DFT results

AlFe₈ [I4/mmm] / DFT (r2SCAN) / largest atomic moment 2.77 μB / magnetisation 2.24 T / size of the spin polarisation at Fermi level 47 % / lead of parallel spins over the best other order 220 meV per magnetic atom
SiS2-type BeCl₂ / HSE06+D3 / magnetic moment 0.00 μB per atom
SrCaFeO3Cl [P4/nmm] / DFT (r2SCAN) / volume 14.9 Å³ per atom
Zr4CN [Imma] / DFT (PBEsol) (remark: the magnetic order is undecided) / largest atomic moment 0.02 μB / magnetisation 0.03 T / size of the spin polarisation at Fermi level 12 %